| Formula | Space group | System | Functional | Remark | Result | experimental value |
|---|---|---|---|---|---|---|
| trigonal Rh₂In₃ | No. 164 | -0.8% uniaxial deformation along [0001] | SCAN+rVV10 | - | volume 18.7 Å³ per atom | - |
| TaAu | Pmmn | - | MS-PBEl | - | formation energy -0.17 eV per atom | - |
| wurtzite BP | P63mc | +1.6% uniaxial strain along [11-20] | DFT (r2SCAN) | - | lattice constant a 3.196 Å; lattice constant c 5.287 Å; density 2.942 g/cm³; mean distance to the nearest neighbour 1.958 Å; shortest distance from B to its first shell of neighbours 1.958 Å; longest distance from B to its first shell of neighbours 1.981 Å | unstrained BP (zincblende, F-43m): density = 2.94 g/cm³ |
| cubic SrCaPtAu | No. 216 | - | DFT-PBEsol | without LO-TO splitting | highest zone-center phonon 181 cm⁻¹ | - |
| trigonal Rh₂CuAl₃ | No. 164 | - | DFT-PBEsol | - | volume 13.1 Å³ per atom | - |
| ZrTe2 | R-3m | - | DFT (LDA) | without LO-TO splitting | highest zone-center phonon 218 cm⁻¹ | - |
| Mg2Y2LuIn | P-3m1 | +1.5% biaxial strain in the (0001) plane, other dimensions held | PET-OMAD-S (machine-learned potential) | without LO-TO splitting | highest zone-center phonon 229 cm⁻¹ | - |
| trigonal TiWCrC₃ | No. 156 | at the lattice parameters of TiWTaC₃ | DFT-PBEsol | - | density of states within about 0.2 eV of the Fermi level 0.431 states/eV per atom; spin polarisation near the Fermi level 16.00 %; largest spin moment on one atom 1.820 μB | - |